Calculated properties

fluorinated monoclinic HfO2(-111), with 18.3 F per nm², surface Hf atom (bonded to 4 F and 4 O; 2.2 Å below the adsorbate-free surface's top heavy atom; one of 2 alike) beside intact adsorbed pyridine, coverage 0.76 per nm² by HSE06 ΔSCF on r2SCAN+rVV10 geometries (remark: its lab check passed, but had no case like this; the surface is metastable, as it has a lower form; a bond of the surface opens; less sure for a transition metal in a compound) → Hf 4f7/2 binding energy shift relative to the substrate peak 0.93 eV
α-cristobalite SiO2(101) slab with single (Q3) silanols at a coverage of 4.9 nm⁻², Hf atom (in CH4Cl2HfN; bonded to N and 2 Cl, and to 2 O of the surface) of the adsorbed product of the step O-HfCl3* + MeNH2 → O-HfCl2(NHMe)* + HCl (earlier: HfCl4 binds at O-H and loses Cl as HCl), θ = 0.61 nm⁻² by PBEsol ΔSCF on r2SCAN+rVV10 geometries (remark: not checked against measurements; the product may have lower forms; less sure for a transition metal in a compound) → Hf 4f7/2 CLS relative to Hf coordinated to 4 Cl in an isolated HfCl4 molecule -1.42 eV